Calculated properties

Within r²SCAN, Ag-vacancy-assisted migration of Ag-site Ru in Ag (path: the lowest for long-range travel) is found to have a migration barrier of 1.06 eV.
the tantalum vacancy defect at the (211)-oriented surface of CuAl2-type Ta2Si terminated by silicon atoms (bulk-terminated surface) was studied in GGA-PBEsol (remark: the same calculation in r2SCAN missed its lab check on pure metals' adatoms; another, rearranged cut of this plane is lower; this ideal face wouldn't be stable in equilibrium), where its migration barrier (along [-111]) equals 1.66 eV, its activation energy of diffusion, formation plus migration (along [-111], stoichiometric crystal at 300 °C) equals 1.89 eV, its migration barrier (across [-111]) equals 3.17 eV and its activation energy of diffusion, formation plus migration (across [-111], stoichiometric crystal at 300 °C) equals 3.41 eV.
Within GGA-PBEsol, Au–vacancy pair on the Al sublattice in AlAu (No. 11) (unit cell angle β = 92°) (remark: the same calculation in r2SCAN missed its lab check on diffusion in compounds; a lower path may exist) is found to have a migration barrier (across (100)) of 1.01 eV, an activation energy of diffusion, formation plus migration (across (100), stoichiometric crystal at 300 °C) of 2.81 eV, a migration barrier counted from the lowest metastable state on its path (across (100)) of 0.87 eV, a migration barrier (along b) of 0.72 eV, an activation energy of diffusion, formation plus migration (along b, stoichiometric crystal at 300 °C) of 2.52 eV and a migration barrier counted from the lowest metastable state on its path (along b) of 0.41 eV.
Within r²SCAN, Sn migration by the interstitial mechanism in Si2N2O (Cmc21) (path: the lowest for long-range travel along one line, charge 0) (remark: not checked against measurements) is found to have a migration barrier of 1.01 eV, a migration volume (positive if pressure raises the barrier) of 10.5 Å³, a slope of the migration barrier with tensile biaxial strain in the (001) plane of -137 meV/% and a slope of the migration barrier with tensile strain under uniaxial stress along [100] of 46 meV/%.
Vacancy-mediated W diffusion in Nb2N (No. 162) (substitutional on the Nb site, paired with V_Nb) was studied in PBEsol on r²SCAN geometries (remark: not checked against measurements; activation energies built on it missed their lab check), where its migration barrier (within the (001) plane) equals 3.76 eV, its upper bound on the migration barrier (in all three dimensions) equals 3.77 eV and its top of the highest hop in which the guest moves (above the lowest guest-vacancy pair) equals 3.76 eV.
diffusion of the Si vacancy along the coincidence interface of tetragonal MoSi2(110) with Ti(0001) (commensurate 4:9 supercell, rotated 0.1°, with Ti strained 2.8%/2.5%) was studied in r²SCAN (remark: this method missed its lab check; an idealized interface), where its migration barrier (along [-111]) equals 2.12 eV, its migration barrier (in the plane, perpendicular to [-111]) equals 2.12 eV, its migration barrier in the easiest direction minus the bulk's equals 1.54 eV and its migration barrier in the easiest direction minus the bulk's, plus the segregation energy equals -0.23 eV.
Within GGA-PBEsol, diffusion of interstitial C in zinc-blende Si0.5Ge0.5 (an ordered alloy, path: the lowest for long-range travel, charge 0) (remark: not checked against measurements) is found to have a migration barrier of 0.75 eV, a migration volume (positive if pressure raises the barrier) of -2.9 Å³, a slope of the migration barrier with tensile biaxial strain in the (001) plane (minimum over orientations) of -80 meV/%, a slope of the migration barrier with tensile biaxial strain in the (001) plane (maximum over orientations) of 113 meV/%, a slope of the migration barrier with tensile strain under uniaxial stress along [110] (minimum over orientations) of -53 meV/% and a slope of the migration barrier with tensile strain under uniaxial stress along [110] (maximum over orientations) of 98 meV/%.
Vacancy-mediated Mo self-diffusion in Mo2N (No. 141) (diffusion of a constituent element) was studied in HSE06 on r²SCAN geometries (remark: not checked against measurements; the host's order may not be its lowest; the perfect host can distort, which makes this less sure; a lower path may be missing; a hybrid on so coarse a k-mesh is unreliable in a metal; activation energies built on it missed their lab check), where its migration barrier (along [100]) equals 2.52 eV.